Calculated properties

With DFT (r2SCAN), we obtain for a Ga atom (neighbours O at 1.80 and 1.85 Å; H at 1.68 Å; nearest metal Zn at 2.77 Å; 1.66 Å from the defect) with the most spin in its sphere at an O vacancy holding one H (charge 0; as H on metal; the missing O was bonded to 2 In and 1 Ga; nearest metals Ga at 1.7 Å, In at 2.0 Å, In at 2.4 Å, Ga at 3.3 Å and Zn at 3.4 Å) in amorphous InGaZnO4 cooled from the melt at 3 K/ps (remark: not checked against measurements; a learned potential made the glass; it may ionize in a larger cell; this method's Ga and In couplings were 30 to 70% too small in two measured radicals; the isotropic part lacks core polarization; this form is never the stable one in HSE06) an isotropic average Tr(A)/3 of the ⁶⁹Ga hyperfine tensor of 1995 MHz, a smallest-magnitude ⁶⁹Ga A-tensor principal value of 1924 MHz, a ⁶⁹Ga hyperfine coupling Ayy (intermediate-magnitude principal value) of 1929 MHz and a principal value of A(⁶⁹Ga) with the largest magnitude of 2133 MHz.